Calculated properties

When gaseous OsMe⁻ (anion of: methylosmium) is calculated with ωB97M-V//ωB97X-D3(BJ) (remark: a ground state's spin is unsure), the ground-state spin multiplicity is 3.

When gaseous Ru(EtCp)Me (name: (ethylcyclopentadienyl)(methyl)ruthenium) is calculated with ωB97M-V//ωB97X-D3(BJ), the ground-state spin multiplicity is 1.

When gaseous SnMe(OH) (name: hydroxo(methyl)tin) is calculated with ωB97M-V//ωB97X-D3(BJ), the ground-state spin multiplicity is 1.

When gaseous AuBr is calculated with ωB97M-V//PBE0-D3(BJ), the ground-state spin multiplicity is 1.

We ran ωB97M-V//ωB97X-D3(BJ) on gaseous SbFCl⁻ (anion of: chlorofluoroantimony) (remark: a ground state's spin is unsure) and found that its ground-state spin multiplicity is 1.

When gaseous Co(thd)2 (thd: 2,2,6,6-tetramethyl-3,5-heptanedionato) is calculated with ωB97M-V//PBE0-D3(BJ), the ground-state spin multiplicity is 4.

When gaseous CBr3⁻ (anion of: tribromomethyl radical) is calculated with ωB97M-V//ωB97X-D3(BJ), the ground-state spin multiplicity is 1.

When gaseous Zr(MeCp) (name: (methylcyclopentadienyl)zirconium) is calculated with ωB97M-V//ωB97X-D3(BJ) (remark: a ground state's spin is unsure), the ground-state spin multiplicity is 4.

We ran ωB97M-V//PBE0-D3(BJ) on gaseous Mn(triaz)2 (triaz: 1,3-diisopropyltriazenido) and found that its ground-state spin multiplicity is 6.

When gaseous IrO(C2H4)Cp is calculated with ωB97M-V//ωB97X-D3(BJ), the ground-state spin multiplicity is 1.

We ran ωB97M-V//ωB97X-D3(BJ) on gaseous MoH2Cl (name: chlorodihydridomolybdenum) and found that its ground-state spin multiplicity is 4.

We ran ωB97M-V//ωB97X-D3(BJ) on gaseous P(O)H2⁺ (cation of: dihydridooxophosphorus) and found that its ground-state spin multiplicity is 1.

When gaseous TaBr2⁻ (anion of: tantalum dibromide) is calculated with ωB97M-V//ωB97X-D3(BJ) (remark: a ground state's spin is unsure), the ground-state spin multiplicity is 3.

We ran ωB97M-V//ωB97X-D3(BJ) on gaseous SnH2F⁻ (anion of: fluorodihydridotin) and found that its ground-state spin multiplicity is 1.

We ran ωB97M-V//ωB97X-D3(BJ) on gaseous NbCl4 and found that its ground-state spin multiplicity is 2.

When gaseous HfEt2 is calculated with ωB97M-V//PBE0-D3(BJ), the ground-state spin multiplicity is 1.

We ran ωB97M-V//ωB97X-D3(BJ) on gaseous Nb(OEt)2⁻ (anion of: diethoxoniobium) and found that its ground-state spin multiplicity is 3.

We ran ωB97M-V//ωB97X-D3(BJ) on gaseous TiF(NH3)⁻ (anion of: amminefluorotitanium) and found that its ground-state spin multiplicity is 3.

We ran ωB97M-V//ωB97X-D3(BJ) on gaseous MoCp2H⁺ (cation of: bis(cyclopentadienyl)hydridomolybdenum) and found that its ground-state spin multiplicity is 3.

When gaseous Rh(acac)2⁺ (cation of: bis(acetylacetonato)rhodium) is calculated with ωB97M-V//ωB97X-D3(BJ) (remark: a ground state's spin is unsure), the ground-state spin multiplicity is 1.

When gaseous IrO3 is calculated with ωB97M-V//PBE0-D3(BJ) (remark: spin-contaminated), the ground-state spin multiplicity is 2.

When gaseous N2O (name: nitrous oxide) is calculated with ωB97M-V//ωB97X-D3(BJ), the ground-state spin multiplicity is 1.

We ran ωB97M-V//ωB97X-D3(BJ) on gaseous OsI2 (name: osmium diiodide) and found that its ground-state spin multiplicity is 5.

We ran ωB97M-V//ωB97X-D3(BJ) on gaseous Ir(C2H4)2⁺ (cation of: bis(ethylene)iridium) (remark: a ground state's spin is unsure; the ion may have a lower form) and found that its ground-state spin multiplicity is 1.

When gaseous LuMe2⁻ (anion of: dimethyllutetium) is calculated with ωB97M-V//ωB97X-D3(BJ), the ground-state spin multiplicity is 1.

When gaseous W(C6H6)(CO)2⁺ (cation of: (benzene)dicarbonyltungsten) is calculated with ωB97M-V//ωB97X-D3(BJ), the ground-state spin multiplicity is 2.

When gaseous TiOCl⁻ (anion of: chlorooxotitanium) is calculated with ωB97M-V//ωB97X-D3(BJ), the ground-state spin multiplicity is 3.

When gaseous CrI3⁻ (anion of: chromium triiodide) is calculated with ωB97M-V//ωB97X-D3(BJ), the ground-state spin multiplicity is 5.

When gaseous RuCl2(CO)2 (name: dicarbonyldichlororuthenium) is calculated with ωB97M-V//ωB97X-D3(BJ), the ground-state spin multiplicity is 1.

We ran ωB97M-V//ωB97X-D3(BJ) on gaseous RhCl2 and found that its ground-state spin multiplicity is 4.

We ran ωB97M-V//ωB97X-D3(BJ) on gaseous MnCl(CO)⁻ (anion of: carbonylchloromanganese) (remark: spin-contaminated; the ion may have a lower form) and found that its ground-state spin multiplicity is 4.

When gaseous MoOCl(OiPr) (name: chloro(isopropoxo)oxomolybdenum) is calculated with ωB97M-V//ωB97X-D3(BJ), the ground-state spin multiplicity is 3.